- hydroxylated (-111) face of monoclinic-phase HfO<sub>2</sub> bearing 2.3 terminal and 2.3 bridging OH groups per square nanometer, Sn atom (bonded to 4 Cl, and to O of the surface) of intact adsorbed SnCl4, 0.76 nm⁻² coverage: HSE06 ΔSCF on r2SCAN+rVV10 geometries (remark: not checked against measurements; a bond of the surface opens) shift in Sn 3d5/2 core ionisation energy relative to tin attached to 4 Cl in SnCl<sub>4</sub> gas -1.93 eV
- Si(100)-(2×1), with one OH and one H on each dimer, and every OH on the same side of the row, Sn atom (in C6H18N3Sn; bonded to 3 N, and to O of the surface) of the adsorbed product of the step O-H* + Sn(NMe2)4 → O-Sn(NMe2)3* + HNMe2, coverage 0.85 per nm²: HSE06 ΔSCF on r2SCAN+rVV10 geometries (remark: not checked against measurements; the surface is metastable, as it has a lower form; the product may have lower forms; less sure, as electrons probably drifted into a level that the hole pulls down) Sn 3d5/2 BE shift referenced to Sn bonded to 4 N in the free tetrakis(dimethylamino)tin molecule -0.02 eV
- clean rutile SnO<sub>2</sub>(110), surface Sn atom (bonded to 5 O, and to Cl of the adsorbate; 1.3 Å below the adsorbate-free surface's top heavy atom) beside reacted SiMe3Cl (split into C3H9Si (on O) and Cl (on Sn)), 0.78 nm⁻² coverage: PBEsol ΔSCF on r2SCAN+rVV10 geometries (remark: its lab check passed, but had no case like this; other products may be lower; less sure, as electrons probably drifted into a level that the hole pulls down) XPS chemical shift of Sn 3d5/2 from the substrate component 0.21 eV
- hydroxylated (0001) surface of wurtzite ZnO with 5.6 bridging OH groups per nm², Sn atom (in C3H10NOSn; bonded to O, C and N, and to 2 O of the surface) of the adsorbed product of the step O-SnMe(NMe2)2* + H2O → O-SnMe(NMe2)(OH)* + HNMe2 (earlier: SnMe(NMe2)3 binds at O-H and loses NMe2 as HNMe2), 0.92 nm⁻² coverage: r2SCAN ΔSCF on r2SCAN+rVV10 geometries (remark: not checked against measurements; the slab has an unscreened polarization field; the product may have lower forms) core-level Sn 3d5/2 binding-energy shift (relative to Sn bonded to 3 N and C in gaseous SnMe(NMe2)3) -2.00 eV, initial-state part of the Sn 3d5/2 shift (relative to Sn bonded to 3 N and C in gaseous SnMe(NMe2)3) -1.08 eV, final-state (screening) part of the Sn 3d5/2 shift (relative to Sn bonded to 3 N and C in gaseous SnMe(NMe2)3) -0.92 eV